Relaxed structures from a DFT study of interstitial N at the C core of the 90° Shockley partial in SiC (F-43m)

They can include metastable forms and reference structures, such as a clean host or a free molecule. Learned potentials proposed many of the starting structures, and made any amorphous part.

The defect in the dipole's cell (C288NSi288, net moment 1 μB), relaxed in r2SCAN:
577
Lattice="15.0888 -15.1411 0.0158 16.9147 15.1411 -0.0209 0 0 12.3218" pbc="T T T"
C 15.72 -12.925 0.024
Si 17.466 -12.282 0.019
C 12.057 -10.415 0.019
C 17.4 -10.394 0.009
Si 13.84 -9.777 0.015
C 8.442 -7.885 0.019
C 13.824 -7.882 0.008
Si 10.24 -7.243 0.006
Si 22.707 -4.773 0.006
Si 6.603 -4.697 0.012
C 22.762 -2.885 0.007
C 27.862 -2.917 0.018
C 6.528 -2.805 0.008
Si 2.885 -2.196 0.019
C 2.636 -0.308 0.046
C 29.4 -0.341 0.005
Si 0.838 0.323 0.028
Si 27.612 0.256 0.001
Si 6.056 0.363 0.019
C 27.275 2.153 0.031
Si 29.054 2.83 0.013
C 18.15 4.735 -0.008
C 23.544 4.679 0.02
C 12.865 4.769 -0.007
Si 25.35 5.327 0.008
Si 14.628 5.379 -0.006
Si 19.947 5.357 -0.003
C 14.638 7.256 -0.002
C 19.967 7.254 -0.002
Si 11.107 7.857 0.002
Si 16.403 7.888 -0.004
Si 21.758 7.882 0.001
C 11.088 9.72 0.023
C 16.37 9.773 -0.002
C 21.735 9.785 -0.004
Si 12.837 10.356 0.001
Si 18.134 10.408 -0.004
C 18.043 12.296 -0.003
Si 14.49 12.905 -0.001
Si 24.535 -2.279 0.121
Si 10.908 0.504 0.133
Si 23.527 2.756 0.054
C 25.156 -0.479 0.724
Si 8.812 0.508 1.165
C 9.408 -2.733 1.448
C 26.639 -0.495 1.411
C 20.034 -10.364 1.528
Si 16.51 -9.769 1.549
C 11.13 -7.888 1.55
C 16.492 -7.883 1.544
C 21.778 -7.878 1.529
Si 12.929 -7.254 1.549
Si 23.548 -7.289 1.536
Si 18.262 -7.248 1.539
C 12.963 -5.353 1.546
C 18.29 -5.367 1.535
C 23.545 -5.442 1.539
C 7.551 -5.3 1.549
Si 20.064 -4.75 1.533
Si 9.367 -4.662 1.509
Si 14.767 -4.73 1.542
C 20.139 -2.866 1.523
C 14.868 -2.837 1.542
Si 21.912 -2.268 1.528
Si 11.332 -2.152 1.524
Si 16.681 -2.203 1.532
C 22.137 -0.375 1.458
C 16.899 -0.316 1.527
Si 18.708 0.317 1.504
Si 30.197 0.311 1.548
C 3.267 2.23 1.54
C 13.641 2.221 1.532
C 18.941 2.205 1.524
C 8.447 2.322 1.463
Si 20.775 2.819 1.53
Si 4.987 2.907 1.518
Si 15.418 2.851 1.533
Si 10.198 2.95 1.518
C 15.493 4.738 1.534
C 20.838 4.718 1.539
C 26.243 4.664 1.545
C 10.22 4.799 1.529
Si 6.699 5.406 1.502
Si 11.989 5.384 1.533
Si 17.272 5.37 1.534
C 11.991 7.247 1.54
C 17.292 7.26 1.536
C 22.667 7.251 1.546
Si 13.751 7.874 1.539
Si 19.073 7.892 1.537
C 13.72 9.749 1.544
C 19.046 9.786 1.538
Si 15.47 10.394 1.539
Si 20.826 10.429 1.536
C 15.383 12.279 1.538
Si 17.122 12.929 1.536
C 16.907 14.821 1.54
C 13.062 -12.936 1.567
Si 14.823 -12.294 1.563
C 14.742 -10.405 1.554
Si 11.132 -9.805 1.559
Si 7.545 -7.233 1.56
Si 25.295 -4.834 1.596
C 3.833 -2.815 1.561
Si 26.981 -2.339 1.57
Si 5.617 -2.145 1.572
C 5.348 -0.257 1.618
C 11.748 -0.3 1.584
Si 3.495 0.344 1.574
Si 13.488 0.329 1.552
C 24.366 2.116 1.641
Si 26.269 2.726 1.565
Si 22.649 5.329 1.56
C 25.269 -2.995 1.668
Si 23.886 0.243 1.842
C 9.088 -0.276 2.89
Si 8.6 -2.104 3.021
C 19.521 -0.332 3.044
C 29.298 -0.337 3.047
Si 21.318 0.268 2.998
Si 27.432 0.26 3.019
Si 7.579 2.95 3.013
C 7.581 4.805 3.037
C 15.722 -12.926 3.101
Si 17.47 -12.285 3.099
C 12.053 -10.423 3.096
C 17.398 -10.401 3.089
Si 13.836 -9.782 3.092
Si 19.152 -9.759 3.079
C 8.441 -7.887 3.098
C 13.823 -7.887 3.087
C 19.132 -7.887 3.077
Si 15.607 -7.256 3.083
Si 20.895 -7.273 3.071
Si 10.236 -7.233 3.086
C 15.642 -5.366 3.08
C 20.9 -5.416 3.071
C 10.255 -5.305 3.072
Si 22.666 -4.847 3.07
Si 12.078 -4.705 3.086
Si 17.426 -4.735 3.075
Si 6.654 -4.639 3.096
C 22.666 -3.024 3.058
C 27.858 -2.908 3.113
C 12.158 -2.806 3.093
C 17.524 -2.847 3.07
C 6.65 -2.671 3.095
Si 2.877 -2.199 3.095
Si 14.014 -2.191 3.086
Si 19.311 -2.222 3.062
C 2.636 -0.307 3.097
C 14.277 -0.307 3.108
Si 0.838 0.323 3.088
Si 10.858 0.348 3.087
Si 16.078 0.326 3.083
C 11.011 2.239 3.054
C 16.273 2.214 3.072
C 21.643 2.159 3.083
C 27.249 2.161 3.081
C 5.825 2.353 3.07
Si 18.073 2.847 3.068
Si 29.038 2.819 3.076
Si 12.786 2.856 3.068
C 12.846 4.736 3.072
C 18.153 4.739 3.073
C 23.541 4.683 3.122
Si 25.35 5.326 3.089
Si 9.343 5.403 3.064
Si 14.617 5.364 3.073
Si 19.95 5.364 3.078
C 14.632 7.244 3.076
C 9.34 7.255 3.069
C 19.976 7.267 3.078
Si 11.109 7.849 3.085
Si 16.399 7.883 3.076
Si 21.771 7.905 3.083
C 11.094 9.702 3.104
C 16.367 9.769 3.077
C 21.765 9.828 3.077
Si 12.833 10.356 3.09
Si 18.131 10.406 3.076
C 18.037 12.295 3.074
Si 14.476 12.914 3.072
Si 24.348 -2.349 3.196
Si 6.019 0.503 3.22
Si 23.518 2.761 3.166
C 23.812 -0.516 3.604
Si 8.108 0.512 4.252
C 22.282 -0.51 4.365
C 8.438 2.323 4.548
C 13.046 -12.938 4.637
Si 14.814 -12.3 4.639
C 14.737 -10.409 4.634
C 20.031 -10.362 4.628
Si 11.149 -9.786 4.636
Si 16.506 -9.774 4.629
C 11.139 -7.877 4.626
C 16.488 -7.887 4.624
C 21.777 -7.879 4.612
Si 12.934 -7.25 4.626
Si 18.257 -7.255 4.617
Si 23.547 -7.282 4.623
Si 7.544 -7.235 4.639
C 12.969 -5.354 4.621
C 18.282 -5.376 4.615
C 23.541 -5.428 4.624
C 7.55 -5.304 4.635
Si 20.054 -4.768 4.609
Si 25.298 -4.824 4.649
Si 9.364 -4.665 4.624
Si 14.771 -4.73 4.62
C 20.122 -2.893 4.602
C 3.814 -2.833 4.63
C 14.877 -2.841 4.618
C 9.401 -2.736 4.619
Si 21.893 -2.337 4.58
Si 26.956 -2.269 4.635
Si 11.29 -2.154 4.649
Si 16.688 -2.204 4.613
Si 5.58 -2.146 4.632
C 26.718 -0.375 4.595
C 16.919 -0.318 4.612
Si 13.423 0.341 4.644
Si 18.718 0.317 4.589
Si 30.17 0.31 4.597
C 3.258 2.229 4.628
C 13.629 2.223 4.614
C 18.936 2.207 4.607
Si 15.415 2.849 4.611
Si 20.762 2.822 4.607
Si 26.339 2.798 4.643
Si 4.981 2.911 4.622
Si 10.193 2.905 4.593
C 15.49 4.736 4.614
C 20.834 4.723 4.619
C 26.277 4.704 4.625
C 10.215 4.771 4.6
Si 22.643 5.343 4.64
Si 6.699 5.402 4.588
Si 11.984 5.37 4.613
Si 17.271 5.368 4.614
C 11.991 7.233 4.619
C 17.29 7.257 4.617
C 22.663 7.259 4.628
Si 13.751 7.867 4.618
Si 19.07 7.888 4.619
C 13.725 9.74 4.62
C 19.041 9.78 4.616
Si 15.47 10.396 4.616
Si 20.819 10.42 4.617
C 15.384 12.285 4.611
Si 17.122 12.932 4.611
C 16.905 14.824 4.601
C 25.264 -2.964 4.681
C 5.17 -0.283 4.686
C 11.565 -0.268 4.692
Si 3.427 0.335 4.655
C 24.549 2.124 4.709
Si 24.925 0.229 4.816
C 7.828 -0.284 5.961
Si 21.474 0.258 6.02
Si 19.327 -2.221 6.138
Si 8.32 -2.138 6.094
C 19.603 -0.338 6.084
C 29.373 -0.335 6.147
Si 16.078 0.324 6.144
Si 27.552 0.27 6.139
C 21.679 2.158 6.117
C 5.876 2.258 6.146
C 11.068 2.349 6.148
Si 18.071 2.844 6.147
Si 7.588 2.938 6.1
C 7.58 4.794 6.123
Si 9.344 5.392 6.139
C 9.341 7.248 6.145
Si 14.482 12.913 6.148
C 15.714 -12.926 6.182
Si 17.462 -12.284 6.178
C 12.056 -10.418 6.178
C 17.397 -10.397 6.17
Si 13.838 -9.78 6.175
Si 19.148 -9.742 6.161
C 8.444 -7.888 6.18
C 13.823 -7.884 6.169
C 19.135 -7.87 6.158
Si 15.608 -7.254 6.165
Si 20.902 -7.256 6.152
Si 10.241 -7.244 6.167
C 15.642 -5.364 6.162
C 20.916 -5.388 6.153
C 10.271 -5.331 6.152
Si 22.684 -4.797 6.162
Si 6.603 -4.697 6.175
Si 12.088 -4.716 6.161
Si 17.428 -4.734 6.157
C 22.716 -2.93 6.154
C 27.859 -2.911 6.158
C 6.528 -2.805 6.17
C 12.19 -2.824 6.158
C 17.53 -2.845 6.153
Si 24.455 -2.325 6.218
Si 2.882 -2.196 6.179
Si 14.026 -2.197 6.158
C 2.626 -0.308 6.202
C 14.282 -0.313 6.158
Si 0.822 0.322 6.18
Si 6.055 0.362 6.18
C 16.27 2.212 6.151
C 27.27 2.159 6.175
Si 23.536 2.76 6.183
Si 29.049 2.825 6.168
Si 12.82 2.902 6.154
C 18.15 4.735 6.155
C 23.548 4.68 6.175
C 12.865 4.767 6.157
Si 25.354 5.323 6.168
Si 14.628 5.38 6.156
Si 19.947 5.356 6.159
C 14.638 7.256 6.159
C 19.967 7.253 6.161
Si 11.109 7.848 6.156
Si 16.402 7.89 6.157
Si 21.757 7.884 6.167
C 11.093 9.705 6.163
C 16.368 9.776 6.157
C 21.734 9.786 6.16
Si 12.835 10.359 6.152
Si 18.132 10.41 6.157
C 18.039 12.299 6.155
N 24.557 -0.571 6.308
Si 10.907 0.504 6.296
Si 8.811 0.509 7.327
C 9.408 -2.734 7.61
C 22.11 -0.37 7.632
Si 18.741 0.311 7.648
C 8.447 2.323 7.625
C 13.056 -12.936 7.726
Si 14.819 -12.296 7.722
C 14.741 -10.406 7.715
C 20.034 -10.362 7.689
Si 11.134 -9.81 7.719
Si 16.509 -9.77 7.71
C 11.13 -7.891 7.711
C 16.492 -7.883 7.705
C 21.779 -7.873 7.69
Si 12.93 -7.255 7.71
Si 23.549 -7.281 7.699
Si 7.546 -7.238 7.722
Si 18.262 -7.248 7.7
C 12.964 -5.354 7.707
C 18.291 -5.367 7.698
C 23.549 -5.428 7.7
C 7.551 -5.303 7.71
Si 25.31 -4.835 7.718
Si 9.367 -4.664 7.67
Si 14.769 -4.73 7.703
Si 20.065 -4.749 7.694
C 25.301 -2.987 7.725
C 20.144 -2.866 7.689
C 3.831 -2.814 7.722
C 14.872 -2.837 7.703
Si 21.917 -2.264 7.69
Si 27.011 -2.309 7.718
Si 11.333 -2.152 7.685
Si 16.688 -2.204 7.692
Si 5.615 -2.145 7.732
C 26.977 -0.477 7.705
C 11.749 -0.3 7.745
C 16.919 -0.317 7.679
Si 23.918 0.203 7.691
Si 3.49 0.345 7.732
Si 13.49 0.329 7.713
Si 30.186 0.309 7.704
C 24.39 2.061 7.736
C 3.265 2.231 7.7
C 13.642 2.221 7.694
C 18.953 2.199 7.679
Si 26.286 2.702 7.717
Si 20.789 2.804 7.679
Si 4.986 2.908 7.679
Si 15.419 2.852 7.693
Si 10.198 2.951 7.68
C 26.246 4.649 7.706
C 15.493 4.738 7.695
C 20.844 4.707 7.695
C 10.219 4.801 7.691
Si 22.656 5.315 7.721
Si 6.7 5.409 7.663
Si 11.988 5.386 7.695
Si 17.272 5.37 7.695
C 11.99 7.25 7.701
C 22.669 7.242 7.708
C 17.291 7.26 7.697
Si 13.75 7.877 7.698
Si 19.072 7.891 7.699
C 13.718 9.753 7.701
C 19.044 9.787 7.698
Si 15.467 10.399 7.697
Si 20.824 10.429 7.698
C 15.379 12.285 7.694
Si 17.118 12.932 7.694
C 16.902 14.823 7.695
C 5.344 -0.256 7.778
C 9.088 -0.276 9.051
C 17.401 -10.398 9.25
Si 19.155 -9.754 9.24
C 13.826 -7.885 9.249
C 19.138 -7.879 9.239
Si 15.609 -7.254 9.245
Si 20.903 -7.26 9.233
Si 10.236 -7.237 9.247
C 15.644 -5.365 9.242
C 20.915 -5.396 9.234
C 10.255 -5.307 9.232
Si 22.683 -4.812 9.236
Si 12.078 -4.705 9.246
Si 17.43 -4.733 9.237
C 22.726 -2.962 9.229
C 17.529 -2.846 9.234
Si 14.016 -2.191 9.246
Si 19.317 -2.22 9.225
Si 8.599 -2.105 9.182
C 19.519 -0.334 9.209
Si 0.837 0.324 9.247
Si 10.859 0.348 9.247
Si 16.087 0.325 9.237
Si 21.304 0.283 9.165
C 11.012 2.24 9.215
C 16.278 2.213 9.23
C 21.651 2.156 9.244
C 5.825 2.355 9.23
Si 18.079 2.842 9.224
Si 29.047 2.826 9.243
Si 12.786 2.858 9.229
Si 7.579 2.953 9.174
C 12.845 4.739 9.234
C 18.156 4.736 9.231
C 7.582 4.808 9.198
Si 25.355 5.312 9.249
Si 9.344 5.408 9.225
Si 14.617 5.366 9.234
Si 19.954 5.358 9.235
C 14.63 7.247 9.237
C 9.34 7.263 9.23
C 19.977 7.263 9.237
Si 11.107 7.862 9.242
Si 16.397 7.884 9.237
Si 21.773 7.899 9.243
C 16.364 9.771 9.237
C 21.765 9.824 9.237
Si 18.129 10.407 9.237
C 18.034 12.296 9.234
Si 14.487 12.918 9.24
C 15.722 -12.925 9.262
Si 17.471 -12.283 9.259
C 12.058 -10.419 9.259
Si 13.84 -9.779 9.254
C 8.442 -7.895 9.258
Si 6.654 -4.641 9.256
C 27.867 -2.911 9.272
C 12.159 -2.806 9.254
C 6.649 -2.672 9.255
Si 24.495 -2.41 9.28
Si 2.875 -2.198 9.256
C 24.305 -0.599 9.261
C 2.636 -0.306 9.256
C 14.283 -0.307 9.265
C 29.374 -0.33 9.258
Si 27.529 0.281 9.263
C 27.263 2.167 9.258
Si 23.542 2.699 9.312
C 23.554 4.643 9.274
C 11.09 9.722 9.255
Si 12.837 10.361 9.25
Si 6.018 0.504 9.379
Si 8.108 0.513 10.411
C 23.588 -0.445 10.477
C 22.134 -0.408 10.68
C 8.438 2.325 10.708
Si 6.702 5.408 10.749
C 13.055 -12.934 10.809
Si 14.821 -12.295 10.803
C 14.742 -10.405 10.796
C 20.033 -10.358 10.789
Si 11.152 -9.783 10.798
Si 16.51 -9.77 10.79
C 11.14 -7.875 10.788
C 16.492 -7.883 10.785
C 21.782 -7.87 10.773
Si 23.55 -7.27 10.785
Si 7.544 -7.239 10.797
Si 12.935 -7.249 10.787
Si 18.263 -7.249 10.779
C 12.969 -5.353 10.782
C 18.29 -5.369 10.778
C 23.55 -5.412 10.788
C 7.55 -5.306 10.794
Si 20.065 -4.757 10.774
Si 25.308 -4.812 10.823
Si 9.363 -4.666 10.784
Si 14.772 -4.73 10.781
C 20.14 -2.879 10.768
C 3.814 -2.833 10.789
C 14.877 -2.841 10.779
C 9.401 -2.737 10.779
Si 21.917 -2.315 10.767
Si 26.988 -2.272 10.804
Si 11.29 -2.154 10.809
Si 16.686 -2.204 10.773
Si 5.58 -2.146 10.792
C 26.777 -0.384 10.802
C 5.17 -0.283 10.846
C 16.914 -0.318 10.772
Si 3.428 0.336 10.816
Si 13.425 0.341 10.801
Si 18.708 0.318 10.756
Si 30.215 0.314 10.786
C 3.259 2.231 10.789
C 13.63 2.223 10.773
C 18.937 2.206 10.767
Si 15.416 2.848 10.769
Si 20.764 2.822 10.771
Si 26.351 2.803 10.812
Si 4.982 2.914 10.782
Si 10.193 2.906 10.753
C 15.491 4.736 10.773
C 20.836 4.72 10.778
C 26.281 4.706 10.792
C 10.216 4.773 10.76
Si 22.649 5.324 10.795
Si 11.983 5.377 10.774
Si 17.272 5.366 10.772
C 11.987 7.245 10.781
C 22.667 7.247 10.784
C 17.29 7.256 10.775
Si 13.751 7.869 10.779
Si 19.071 7.886 10.777
C 13.723 9.74 10.784
C 19.041 9.779 10.775
Si 15.471 10.395 10.779
Si 20.819 10.419 10.776
C 15.387 12.282 10.779
Si 17.127 12.931 10.778
C 16.932 14.825 10.777
C 25.297 -2.956 10.858
C 11.566 -0.268 10.851
C 24.567 2.12 10.901
Si 25.058 0.263 11.309
C 7.828 -0.284 12.12
Si 19.152 -9.738 12.322
C 19.14 -7.864 12.32
Si 15.609 -7.253 12.326
Si 20.91 -7.247 12.314
C 15.642 -5.363 12.323
C 20.932 -5.372 12.316
C 10.27 -5.33 12.312
Si 12.087 -4.716 12.322
Si 17.429 -4.732 12.318
C 12.188 -2.824 12.319
C 17.527 -2.844 12.313
Si 14.024 -2.197 12.318
Si 19.319 -2.215 12.305
Si 8.32 -2.138 12.254
C 14.278 -0.314 12.318
C 19.551 -0.329 12.281
Si 16.073 0.324 12.306
Si 21.372 0.285 12.257
C 16.269 2.212 12.311
C 21.657 2.171 12.3
C 5.877 2.259 12.306
C 11.068 2.349 12.308
Si 18.069 2.845 12.308
Si 7.589 2.939 12.26
Si 12.82 2.902 12.313
C 7.58 4.795 12.283
Si 9.345 5.393 12.299
C 9.342 7.249 12.304
